## Cl on O's site in amorphous InGaZnO4 of low density (5.24 g/cm³), at an O site originally bonded to Ga at 1.81 Å, Ga at 1.86 Å, Zn at 2.00 Å, Fermi level at the conduction band minimum, against ½Cl2 and ½O2
HSE06 (relaxed in HSE06) results
remark: a learned potential made the glass; not checked against measurements; one site in one model; the ion has left its site, so it's more like an interstitial near a neutral vacancy
formation energy (charge -1): 2.67 eV

## alpha-quartz SiO2 (space group P3221), complex of a carbon atom occupying a silicon lattice site and a carbon atom occupying a silicon lattice site (CSi–CSi), charge +1, spin 1/2, about C1 symmetry
r2SCAN on HSE06 geometries results
net spin on all the C atoms: 0.00 electrons
net spin on all the O atoms: 1.00 electrons
net spin on all the Si atoms: 0.00 electrons

## gas-phase reaction Si(tBu)(NMe2)3 → SiH(NMe2)3 + Me2C=CH2
ωB97M-V//PBE0-D3(BJ) results
remark: not checked against measurements
reaction enthalpy at 298 K: 93.7 kJ/mol
Gibbs energy of reaction at 298 K and 1 bar: 38 kJ/mol
Gibbs energy of reaction at 500 K and 1 bar: 0.0 kJ/mol
Gibbs energy of reaction at 700 K and 1 bar: -37 kJ/mol

## [MoCl3(OH)(H2O)2] in water, octahedral, triplet
B3LYP-D4/C-PCM with 12 explicit outer waters results
mean bond length from Mo to Cl: 2.416 Å
mean bond length from Mo to hydroxide: 1.877 Å
mean bond length from Mo to water: 2.140 Å
number of hydrogen bonds donated to the outer waters: 5
number of hydrogen bonds accepted from the outer waters: 3

## gaseous HfF
PBE0-D3(BJ) results
remark: spin-orbit coupling is treated only roughly
dipole moment: 1.62 D
HOMO energy: -4.99 eV
computed HOMO-LUMO gap: 3.07 eV
zero-point energy: 4.1 kJ/mol
standard entropy at 298 K: 245 J/(mol K)
harmonic wavenumber of the strongest infrared band: 683 cm-1

## the reaction CH2C(CH2)CH2O* → tmm* + O* on Ru(0001), tmm: trimethylenemethane
harmonic transition-state theory on rev-vdW-DF2 results
remark: this method missed its lab check on barriers
log10 of the forward rate constant in s⁻¹ (200 °C): 6.5
log10 of the forward rate constant in s⁻¹ (300 °C): 7.7
log10 of the forward rate constant in s⁻¹ (400 °C): 8.6
log10 of the backward rate constant in s⁻¹ (300 °C, per site at unit coverages): -2.7

## elementary step *Al(Me-amd)(CH3) → *Al(Me-amd) + *CH3 over Al/Co-terminated CoAl(110), Me-amd: N,N'-dimethylacetamidinate
rev-vdW-DF2 results
Al-C distance in the transition state (breaking bond): 2.36 Å
magnitude of the transition state's imaginary frequency (rigid slab): 24 cm-1
net Bader charge on the adsorbate in the transition state: 0.65 e
zero-point correction to the forward barrier: -0.02 eV

## surface-bound HI on silicon-terminated Mo5Si3(110)
detailed balance with unit sticking on rev-vdW-DF2 results
remark: this method missed its lab check on binding energies; some starts fell apart, so it may be short-lived
log10 of the desorption rate constant in s⁻¹ (200 °C): 10.3
log10 of the desorption rate constant in s⁻¹ (300 °C): 11.1
log10 of the desorption rate constant in s⁻¹ (400 °C): 11.7

## Ta(N(CH3)2)5 adsorbed on N-terminated ε-TaN(10-11)
rev-vdW-DF2 results
remark: some starts fell apart, so it may be short-lived
zero-point energy change on adsorption: 0.1 eV
net Bader charge on the adsorbate: -0.23 e
work function change on adsorption (one adsorbate per 1.96 nm²): -0.85 eV
highest harmonic wavenumber of the adsorbate: 3096 cm-1

## monoclinic HfO2, carbon interstitial (C_i), charge -1, spin 1/2, about C1 symmetry, nucleus: Hf with 7 O at 2.05 to 2.24 Å, 4.79 Å from the atom with the most spin
HSE06 results
remark: this charge is never the stable one; the isotropic part lacks core polarization
isotropic ¹⁷⁷Hf hyperfine coupling a: 10.2 MHz
axial ¹⁷⁷Hf hyperfine coupling b (A∥ = a + 2b): 0.86 MHz

## splitting of a free WO2F molecule into neutral WO2 and F fragments
CCSD(T)//ωB97X-D3(BJ) results
remark: not checked against measurements; some of this molecule's thresholds have a large triples correction
bond dissociation energy at 0 K: 6.15 eV

## 4H-SiC, zinc atom occupying a silicon lattice site (ZnSi), 4H polytype, hexagonal (h) Si site, neutral, 2 unpaired electrons, 1e20 defects/cm³, 300 K, relaxation-time approximation
r2SCAN + T-matrix and Boltzmann transport results
remark: this method missed its lab check; leaves out scattering by the defect's spin or reorientation; rough, as its electronic state depends on the k-points
phonon frequency (below which 50% of the heat is carried): 2.4 THz
phonon mean free path (below which 50% of the heat is carried): 1700 nm

## Al(CH2CHCH2)I2 adsorbed on Al/Rh-terminated RhAl(110)
rev-vdW-DF2 results
remark: some starts fell apart, so it may be short-lived
zero-point energy change on adsorption: 0.01 eV
net Bader charge on the adsorbate: 0.29 e
work function change on adsorption (one adsorbate per 1.01 nm²): -0.62 eV
highest harmonic wavenumber of the adsorbate: 3060 cm-1

## SiO2 on Si(001), O atom (bonded to 2 Si at 1.60 to 1.62 Å with an angle of 143°; 3.8 Å from the defect's centre; 0.1 Å into the Si from the interface) at N on Si's site with added H (charge 0; 3.5 Å into the Si from the interface) in a stack
PBEsol ΔSCF on HSE06 geometries results
remark: atoms' shifts narrowly missed their lab check; one small model of the interface; includes this model's interface dipole
core-level O 1s binding-energy shift (relative to the mean line inside the amorphous SiO2 without the defect): -1.03 eV
initial-state part of the O 1s shift (relative to the mean line inside the amorphous SiO2 without the defect): -0.18 eV
final-state (screening) part of the O 1s shift (relative to the mean line inside the amorphous SiO2 without the defect): -0.85 eV

## Ti2N (space group P42/mnm), diffusion of interstitial platinum
RPBE on r2SCAN geometries results
remark: not checked against measurements
migration barrier (along [001]): 0.56 eV
migration barrier (in all three dimensions): 1.88 eV
solution energy at the highest saddle (against bulk Pt): 4.08 eV

## TiSi2 (space group Cmcm), bound F–vacancy pair, with the vacancy on the Ti site,, F next to 1 Si, host Si displaced off the lattice sites, including the vacancy's formation, F taken from HF with release of H2, removed Ti referred to the pure element
r²SCAN results
remark: not checked against measurements
solution energy (without zero-point energy): 4.35 eV
solution energy (with zero-point energy): 4.30 eV

## atomic H adsorbed on Al/Ni-terminated NiAl(110) precovered with 8.5 Cl per nm², 0.94 nm² cell
optB88-vdW//rev-vdW-DF2 results
remark: the same calculation in rev-vdW-DF2 missed its lab check on clean surfaces
formation energy (against H2(g)): 0.26 eV
change in adsorption energy from the clean surface (positive if weaker): 0.51 eV

## bare Rh(111), reaction MoCl5 → MoCl4* + Cl* (dissociative adsorption), 0.99 nm² cell
r2SCAN+rVV10 results
remark: r2SCAN+rVV10's magnetism here may be an artefact
Bader charge of the reacting Rh atom at the transition state: 0.09 e
Bader charge of the reacting Mo atom at the transition state: 1.58 e
Bader charge of the reacting Cl atom at the transition state: -0.44 e

## isolated slab with 2 metal-atom layers built from bulk ferroelectric Pca21 Hf0.5Zr0.5O2 in the (010) orientation, polar axis c, Hf and Zr in alternate planes, bare
r2SCAN+rVV10 results
remark: not checked against measurements; the film left that phase as it relaxed, and what it became depends on the search
excess stress per face along the cell's 5.06 Å edge (positive if tensile): -1.63 N/m
excess stress per face perpendicular to the cell's 5.06 Å edge (positive if tensile): -1.93 N/m
magnitude of the shear excess stress per face along the cell's 5.06 Å edge: 0.02 N/m

## Y–Ti co-doped polar o-phase Hf0.5Zr0.5O2 (Pca2_1) with Y on 6.25% and Ti on 3.12% of cation sites, compensated by vacancies on 1.56% of O sites, stress-free, one quasi-random Zr15Hf14Y2TiO63 cell
r2SCAN+rVV10 results
effective coordination number of Ti: 5.6
mean bond length of Ti: 1.986 Å
effective coordination number of O: 3.4
mean bond length of O: 2.135 Å

## transfer of one hydrogen atom from adsorbed CH2NCH to the Mo/N-terminated β-Mo2N(001) surface to leave adsorbed CH2NC
RPBE//rev-vdW-DF2 results
remark: not checked against measurements; the program warned about an electronic state
reaction energy (each species adsorbed separately): 0.22 eV

## near-interface Ge dangling bond backed by three Ge, HfO2 on Ge(001), 0.6 Å into the Ge from interface 2, the lower (001) face of Ge against HfO2
HSE06 results
remark: one site in one model; one charge is only metastable; this method failed its lab check on Si and SiC
transition level above valence band of amorphous HfO2 (0/-1): 1.76 eV
transition level below conduction band of amorphous HfO2 (0/-1): 3.80 eV

## gaseous Se(OSiMe3)2
PBE0-D3(BJ) results
dipole moment: 0.58 D
HOMO energy: -5.97 eV
computed HOMO-LUMO gap: 5.27 eV
zero-point energy: 605.7 kJ/mol
standard entropy at 298 K: 585 J/(mol K)
harmonic wavenumber of the strongest infrared band: 863 cm-1

## the gas-phase ion-pair formation e⁻ + CH2FCHF2 → CH2FCF2⁺ + H⁻ + e⁻, parent molecule: 1,1,2-trifluoroethane
CCSD(T)//ωB97X-D3(BJ) results
remark: not checked against measurements
thermochemical threshold energy at 0 K: 11.93 eV

## Ni_Pt defect 2.3 Å below the Pt(111) surface
BEEF-vdW on rescaled rev-vdW-DF2 geometries results
remark: the same calculation in rev-vdW-DF2 missed its lab check on pure metals; magnetic, but relaxed without spin; reference state: magnetic, but relaxed without spin
segregation energy (from the like site 4.6 Å deep, negative if this site is favored): -0.03 eV

## outward N diffusion step at the NiSi(111) surface terminated by Ni and Si, axes b < a < c, the most weakly bound atom of an adsorbed layer of 5.2 N atoms/nm² (4 per cell), with the others left on the surface, from its most stable site 2.15 to 4.3 Å deep to that up to 2.15 Å deep
r2SCAN+rVV10 on rescaled rev-vdW-DF2 geometries results
remark: not checked against measurements; the layer reconstructs the surface, and other reconstructions may be lower
overall barrier (without zero-point energy): 0.97 eV

## a-GaZnO (Ga:Zn = 5:1), Ga atom (with a share of the trapped electrons; neighbours O at 1.91, 1.93 and 1.93 Å; nearest metal Zn at 2.54 Å; 1.61 Å from the defect) at an O vacancy (charge 0; the missing O was bonded to 2 Ga and 2 Zn; nearest metals Zn at 1.6 Å, Ga at 1.6 Å, Zn at 2.2 Å, Ga at 2.3 Å and Ga at 3.2 Å)
r²SCAN results
remark: not checked against measurements; a learned potential made the glass; with the core hole its sign may differ
initial-state Ga 1s binding-energy shift (relative to its element's mean in the defect-free film): -0.19 eV
initial-state Ga 1s binding-energy shift (relative to the same atom without the defect): -0.38 eV

## zinc-blende GaAs, potassium atom occupying a gallium lattice site (KGa), charge -2, K relaxed off the site, no free-carrier scattering, 1e20 defects/cm³
HSE06 (partly with r2SCAN force constants) + T-matrix and Boltzmann transport results
remark: the same calculation in r2SCAN missed its lab check on dopants that give free carriers; the defect's scattering is probably a little low; from a small supercell, whose images affect the defect strongly; rough, as an atom is too loosely held to be harmonic
lattice thermal conductivity at 200 K: 22.2 W/(m K)
lattice thermal conductivity at 400 K: 14.0 W/(m K)
lattice thermal conductivity at 600 K: 10.4 W/(m K)

## MoO2Br on the (110) surface of molybdenum precovered with 10.7 oxygen atoms per nm², 1.12 nm² cell
r2SCAN+rVV10//rev-vdW-DF2 results
remark: the same calculation in rev-vdW-DF2 missed its lab check on clean surfaces; the layer rearranges into a higher form than its reference, and a lower one may exist; an adsorbed state may be short-lived; the layer has a lower arrangement that the search missed
change in adsorption energy from the clean surface (positive if weaker): 1.77 eV

## a-Al2O3, reaction Al-O + H2S → Al-SH + H-O of one molecule with one Al-O bond, mean over 2 typical bonds
r2SCAN on r2SCAN+rVV10 geometries results
remark: barely checked against measurements; a learned potential made the glass; probably about 0.2 eV too low, to judge by coupled cluster on molecules; the search is unsure in glasses with a metal; many such bonds gave no path; the molecule may have easier ways to react; at some sites the attacked bond doesn't fully break; at some sites it includes a lasting rearrangement of the glass
transition-state energy (relative to the free gas and the empty glass): 4.74 eV

## MoO2(NH2)⁻ + Cl dissociation channel of isolated MoO2Cl(NH2)⁻
ωB97M-V//ωB97X-D3(BJ) results
remark: not checked against measurements; a structure keeps a stray imaginary mode
dissociation energy at 0 K: 4.47 eV

## SiO2 on Si3N4 (model 2), Si dangling bond (backed by three N) (charge +1; 2.5 Å into the amorphous Si3N4 from the interface; nearest its centre are Si at 0.0 Å, N at 1.7 Å and N at 1.7 Å) in a stack
PBEsol on HSE06 geometries results
remark: atoms' shifts narrowly missed their lab check; one small model of the interface
initial-state O 1s binding-energy shift caused by the defect (one atom 3.7 Å from the defect's centre): 0.55 eV